DFT results

Formula & System & Theory & Remark & min. Hf-O bond distance [angstrom] & Longest Hf-O bond distance [angstrom] & Bond length between surface Hf and adsorbate Cl [angstrom] \\
\hline
HfO₂ (amorphous, 6.7 surface OH per nm²) & surface Hf atom (bonded to 6 O, and to Cl of the adsorbate; 3.1 Å below the adsorbate-free surface's top heavy atom) beside intact adsorbed Si2Cl6, coverage 0.84 per nm² & r²SCAN+rVV10 & one small patch, and a learned potential made the glass; at best metastable, as a reacted form is lower & 2.05 & 2.22 & 2.67 \\